DFT results

crystal & symmetry & case & theory & remark & result \\
\hline
rhombohedral Mg$_3$Zn$_3$SeO$_5$ & R32 & - & r2SCAN meta-GGA & - & hole effective mass m$_h$* harmonically averaged over directions 1.263 mₑ \\
tetragonal Al$_4$Si$_2$SeS & I-4 & - & DFT (PBEsol) & - & hole effective mass m$_h$* harmonically averaged over directions 0.581 mₑ; shear modulus (VRH average) 32.11 GPa; modulus of elasticity (Hill average) 82.91 GPa; maximum zone-centre phonon frequency ω$_{max}$ of the modelled cell 467.4 cm⁻¹; enthalpy of mixing ΔH$_{mix}$ from the I-42d end members Al$_2$SiS and Al$_2$SiSe 2.973 meV atom⁻¹; Poisson's ratio (Voigt–Reuss–Hill average) 0.291 \\
orthorhombic Al$_4$TeS$_5$ & Imm2 & - & r2SCAN meta-GGA & doubtful & hole effective mass m$_h$* harmonically averaged over directions 2.320 mₑ \\
tetragonal La$_2$FeAlO$_6$ & I4/m & - & r²SCAN+rVV10 & not the ground state & hole effective mass m$_h$* harmonically averaged over directions 1.530 mₑ; largest atomic spin magnetic moment 4.031 μB \\
rhombohedral Rb$_2$K$_2$CdP$_2$ & R-3m & - & DFT (PBEsol) & - & hole effective mass m$_h$* harmonically averaged over directions 1.904 mₑ; shear modulus (VRH average) 7.96 GPa; modulus of elasticity (Hill average) 20.51 GPa; elastic stiffness constant C$_{11}$ 28.53 GPa; elastic stiffness constant C$_{12}$ 11.12 GPa \\
tetragonal SnC$_5$Si$_2$ & I-4 & - & r2SCAN meta-GGA & - & hole effective mass m$_h$* harmonically averaged over directions 0.430 mₑ; shear modulus (VRH average) 184.2 GPa; modulus of elasticity (Hill average) 433.8 GPa; elastic stiffness constant C$_{11}$ 402.2 GPa; elastic stiffness constant C$_{12}$ 127.8 GPa; elastic stiffness constant C$_{13}$ 136.0 GPa \\
monoclinic AuI & C2/m & ultrathin sheet, 2 ML & MS0 & doubtful & hole effective mass m$_h$* harmonically averaged over directions 0.275 mₑ \\
SiBiTe3 & R-3 & sheet, 1 layer & rVV10 & - & hole effective mass m$_h$* harmonically averaged over directions 0.798 mₑ \\
tetragonal InAl$_4$PSb$_4$ & I-4 & - & r2SCAN meta-GGA & - & hole effective mass m$_h$* harmonically averaged over directions 0.237 mₑ \\
monoclinic AgP$_3$O$_8$ & C2/m & - & DFT (PBEsol) & doubtful & hole effective mass m$_h$* harmonically averaged over directions 5.196 mₑ \\
monoclinic Hf$_3$Zr$_2$S$_5$Se$_5$ & Cm & - & rev-vdW-DF2 & - & hole effective mass m$_h$* harmonically averaged over directions 0.272 mₑ \\
monoclinic Rb$_4$K$_4$Ag$_4$As$_3$P & Cm & - & GAM & - & hole effective mass m$_h$* harmonically averaged over directions 2.431 mₑ \\
B5PAs2Sb2 & Imm2 & - & r2SCAN meta-GGA & - & hole effective mass m$_h$* harmonically averaged over directions 0.220 mₑ \\
orthorhombic Cs$_2$PdH$_2$ & Pnnm & - & mTASK & - & hole effective mass m$_h$* harmonically averaged over directions 2.626 mₑ \\
CaMnOS & Cmc21 & - & r²SCAN+rVV10 & not the ground state & hole effective mass m$_h$* harmonically averaged over directions 1.393 mₑ; largest atomic spin magnetic moment 4.074 μB \\
GaAlBAs3 & Imm2 & - & DFT (PBEsol) & - & hole effective mass m$_h$* harmonically averaged over directions 0.174 mₑ; shear modulus (VRH average) 52.22 GPa; modulus of elasticity (Hill average) 130.3 GPa; Poisson's ratio (Voigt–Reuss–Hill average) 0.247; empirical-model Hv 7.885 GPa \\